formula & symmetry & system & functional & remark & result \\
\hline
AlB3N2P2 & Cm & - & GFN1-xTB (tight binding) & - & compression modulus 163 GPa \\
monoclinic NbW3Ta2C6 & Cm, No. 8 & - & DFT (PBEsol) & - & mean atomic volume 10.8 Å³ per atom \\
hexagonal ZnHgTe2 & P6_3mc, No. 186 & - & Stillinger-Weber (force field) & - & mean atomic volume 30.9 Å³ per atom \\
trigonal Zn4S2SeTe & P3m1, No. 156 & - & Stillinger-Weber (force field) & - & Hill shear modulus 37.18 GPa; modulus of elasticity (Hill average) 98.68 GPa; single-crystal elastic constant C11 165.2 GPa; single-crystal elastic constant C12 82.24 GPa; single-crystal elastic constant C13 60.46 GPa; single-crystal elastic constant C33 131.2 GPa \\
Ba2TiVO6 & P4/mmm & +3% uniaxial strain along [001] & DFT (r2SCAN) & - & average DOS within approximately ±0.2 eV of the Fermi level 0.157 states/eV per atom; degree of spin polarisation around EF 99.95 %; maximum spin magnetic moment on a single atom 1.053 μ_B; strain energy Es 6.727 meV per atom; longitudinal stress in uniaxial tension (+) or compression (−) 5.780 GPa \\
tetragonal MnSrSb2 & I-4m2, No. 119 & at 8 GPa & r2SCAN+rVV10 & - & magnetic moment 0.00 μ_B/atom \\
rhombohedral Cd5S4Se & R3m, No. 160 & - & Stillinger-Weber (force field) & - & mean atomic volume 25.4 Å³ per atom \\
trigonal Al2GaScN4 & P3m1, No. 156 & - & revPBE & - & average electron effective mass 0.27 m₀ \\
monoclinic Mg2GeTiO6 & Cc, No. 9 & - & SevenNet-l3i5+D3(BJ) (machine-learned potential) & - & Hill shear modulus 42.14 GPa; modulus of elasticity (Hill average) 111.1 GPa; Poisson's ratio (Hill) 0.318; longitudinal wave velocity of the polycrystalline aggregate 6.617 km s⁻¹; S-wave velocity of the polycrystalline material 3.417 km s⁻¹; Debye temperature derived from elastic moduli 494.8 K \\
trigonal Zn3MgO4 & P3m1, No. 156 & -2% uniaxial strain along [0001] & DFT (PBE) & doubtful & static dielectric constant 9.1 \\
Fe2S3O12 & R-3 & +2% biaxial strain in the (0001) plane & DFT (PBE) & - & computed E_gap 0.90 eV \\
trigonal Zn3CdSeTe3 & P3m1, No. 156 & - & DFT (PBEsol) & doubtful: the gap is so narrow that the bands may be inverted & average electron effective mass 0.07 m₀ \\